Calculated properties

According to r²SCAN, Ag12Ga3Sn [P4/mmm] has an electrons per atom (filled shells, Sn 5s) of 1.7, a band centre from the Fermi level (filled shells, Sn 5s) of -7.42 eV, an electrons per atom (filled shells, Sn 5p) of 3.1 and a band centre from the Fermi level (filled shells, Sn 5p) of -3.36 eV.

At the r²SCAN level, SrBe2AsP [I4mm] shows an electrons per atom (filled shells, As 4s) of 1.4, a band centre from the valence band top (filled shells, As 4s) of -10.55 eV, an electrons per atom (filled shells, As 4p) of 4.1, a band centre from the valence band top (filled shells, As 4p) of -2.75 eV, an electrons per atom (filled shells, P 3p) of 4.1 and a band centre from the valence band top (filled shells, P 3p) of -3.03 eV.

According to r²SCAN, Y4RuPt [C2/c] has an electrons per atom (filled shells, Y 4d) of 2.0, a band centre from the Fermi level (filled shells, Y 4d) of -1.97 eV, an electrons per atom (filled shells, Ru 4d) of 7.5, a band centre from the Fermi level (filled shells, Ru 4d) of -2.17 eV, an electrons per atom (filled shells, Pt 5d) of 9.0 and a band centre from the Fermi level (filled shells, Pt 5d) of -3.74 eV.

At the r2SCAN+U level, SrFeNpO5 [C2/c] shows an electrons per atom (filled shells, O 2p) of 4.8 and a band centre from the valence band top (filled shells, O 2p) of -3.74 eV.

At the r²SCAN level, ordered Hf0.5Ti0.5Cu2Al [P4/mmm] shows an electrons per atom (filled shells, Hf 5d) of 3.5, a band centre from the Fermi level (filled shells, Hf 5d) of -3.10 eV, an electrons per atom (filled shells, Ti 3d) of 3.1, a band centre from the Fermi level (filled shells, Ti 3d) of -2.38 eV, an electrons per atom (filled shells, Cu 3d) of 9.7 and a band centre from the Fermi level (filled shells, Cu 3d) of -4.03 eV.

According to r²SCAN, Sr8Mn2PtN8 [C2/m] has an electrons per atom (filled shells, Mn 3d) of 5.4, a band centre from the Fermi level (filled shells, Mn 3d) of -3.06 eV, an electrons per atom (filled shells, Pt 5d) of 8.7, a band centre from the Fermi level (filled shells, Pt 5d) of -3.65 eV, an electrons per atom (filled shells, N 2p) of 4.5 and a band centre from the Fermi level (filled shells, N 2p) of -3.17 eV.

At the r²SCAN level, Li5Cu4P6 [Immm] shows an electrons per atom (filled shells, Cu 3d) of 9.7, a band centre from the Fermi level (filled shells, Cu 3d) of -3.57 eV, an electrons per atom (filled shells, P 3p) of 4.1 and a band centre from the Fermi level (filled shells, P 3p) of -3.94 eV.

According to r²SCAN, MgPdPtAu [Pmmm] has an electrons per atom (filled shells, Pd 4d) of 9.5, a band centre from the Fermi level (filled shells, Pd 4d) of -2.46 eV, an electrons per atom (filled shells, Pt 5d) of 9.3, a band centre from the Fermi level (filled shells, Pt 5d) of -2.60 eV, an electrons per atom (filled shells, Au 5d) of 9.7 and a band centre from the Fermi level (filled shells, Au 5d) of -4.45 eV.

According to r²SCAN, LaIrGe [P63/mmc] has an electrons per atom (filled shells, La 5d) of 2.0, a band centre from the Fermi level (filled shells, La 5d) of -2.63 eV, an electrons per atom (filled shells, La 4f) of 0.2, a band centre from the Fermi level (filled shells, La 4f) of -1.82 eV, an electrons per atom (filled shells, Ir 5d) of 8.1 and a band centre from the Fermi level (filled shells, Ir 5d) of -2.71 eV.

At the r²SCAN level, Be3WN4 [Pmn21] shows an electrons per atom (filled shells, W 5d) of 3.4, a band centre from the valence band top (filled shells, W 5d) of -3.56 eV, an electrons per atom (filled shells, N 2p) of 4.1 and a band centre from the valence band top (filled shells, N 2p) of -2.35 eV.

At the r²SCAN level, La4In3Ga [Pmm2] shows an electrons per atom (filled shells, In 5p) of 2.2, a band centre from the Fermi level (filled shells, In 5p) of -1.36 eV, an electrons per atom (filled shells, Ga 4s) of 1.2, a band centre from the Fermi level (filled shells, Ga 4s) of -5.76 eV, an electrons per atom (filled shells, Ga 4p) of 2.3 and a band centre from the Fermi level (filled shells, Ga 4p) of -1.34 eV.

According to r²SCAN, NdRh2B2C [I4/mmm] has an electrons per atom (filled shells, Nd 5d) of 1.8, a band centre from the Fermi level (filled shells, Nd 5d) of -3.02 eV, an electrons per atom (filled shells, Rh 4d) of 8.2, a band centre from the Fermi level (filled shells, Rh 4d) of -2.54 eV, an electrons per atom (filled shells, B 2p) of 2.4 and a band centre from the Fermi level (filled shells, B 2p) of -4.35 eV.

According to r²SCAN, Ba2PdPt4As3 [P-4m2] has an electrons per atom (filled shells, As 4s) of 1.7, a band centre from the Fermi level (filled shells, As 4s) of -11.56 eV, an electrons per atom (filled shells, As 4p) of 3.7 and a band centre from the Fermi level (filled shells, As 4p) of -4.07 eV.

At the r²SCAN level, ordered CaNi2Sn0.5Ge1.5 [P-4m2] shows an electrons per atom (filled shells, Ge 4s) of 1.6, a band centre from the Fermi level (filled shells, Ge 4s) of -8.97 eV, an electrons per atom (filled shells, Ge 4p) of 3.3 and a band centre from the Fermi level (filled shells, Ge 4p) of -3.27 eV.

According to r2SCAN+rVV10, In2ThSnTe4 [P2/m] has an electrons per atom (filled shells, In 5s) of 1.9, a band centre from the valence band top (filled shells, In 5s) of -3.89 eV, an electrons per atom (filled shells, In 5p) of 1.1, an electrons per atom (filled shells, Th 6d) of 2.5, an electrons per atom (filled shells, Th 5f) of 0.6 and a band centre from the valence band top (filled shells, Th 5f) of -2.15 eV.

According to r2SCAN+U, NiP2O7 [R-3] has an electrons per atom (filled shells, Ni 3d) of 7.9, a band centre from the valence band top (filled shells, Ni 3d) of -3.89 eV, an electrons per atom (filled shells, P 3p) of 1.1, a band centre from the valence band top (filled shells, P 3p) of -5.31 eV, an electrons per atom (filled shells, O 2p) of 4.9 and a band centre from the valence band top (filled shells, O 2p) of -2.90 eV.

According to r2SCAN+U, NaTlNpF6 [P-31c] has an electrons per atom (filled shells, Tl 6s) of 1.9, a band centre from the valence band top (filled shells, Tl 6s) of -2.49 eV, an electrons per atom (filled shells, Tl 6p) of 0.3, a band centre from the valence band top (filled shells, Tl 6p) of -3.97 eV, an electrons per atom (filled shells, Np 6d) of 1.2 and a band centre from the valence band top (filled shells, Np 6d) of -4.38 eV.

According to r²SCAN, RaAl(BO3)F2 [P-62c] has an electrons per atom (filled shells, F 2p) of 5.7 and a band centre from the valence band top (filled shells, F 2p) of -2.74 eV.

At the r²SCAN level, MgHf5Pd6 [Immm] shows an electrons per atom (filled shells, Hf 5d) of 2.9, a band centre from the Fermi level (filled shells, Hf 5d) of -2.87 eV, an electrons per atom (filled shells, Pd 4d) of 9.2 and a band centre from the Fermi level (filled shells, Pd 4d) of -4.03 eV.

According to r2SCAN+rVV10, La3Y4Te8 [C2/m] has an electrons per atom (filled shells, Te 5p) of 4.5 and a band centre from the Fermi level (filled shells, Te 5p) of -3.97 eV.

According to r²SCAN, Pt8Sn [I4/mmm] has an electrons per atom (filled shells, Pt 5d) of 9.0, a band centre from the Fermi level (filled shells, Pt 5d) of -3.33 eV, an electrons per atom (filled shells, Sn 5s) of 1.3, a band centre from the Fermi level (filled shells, Sn 5s) of -9.07 eV, an electrons per atom (filled shells, Sn 5p) of 2.6 and a band centre from the Fermi level (filled shells, Sn 5p) of -5.33 eV.

At the r2SCAN+rVV10 level, (H3O)Na3(UO2)2(SeO3)4·H2O [P-1] shows an electrons per atom (filled shells, Se 4p) of 2.1, a band centre from the valence band top (filled shells, Se 4p) of -4.53 eV, an electrons per atom (filled shells, O 2p) of 4.8 and a band centre from the valence band top (filled shells, O 2p) of -2.58 eV.

According to r²SCAN, Eu7Cl2F12 [P-6] has an electrons per atom (filled shells, F 2p) of 5.5 and a band centre from the valence band top (filled shells, F 2p) of -7.72 eV.

At the r²SCAN level, Zr10Sn3Sb3 [P-62m] shows an electrons per atom (filled shells, Sb 5s) of 1.4, a band centre from the Fermi level (filled shells, Sb 5s) of -10.59 eV, an electrons per atom (filled shells, Sb 5p) of 3.6 and a band centre from the Fermi level (filled shells, Sb 5p) of -3.93 eV.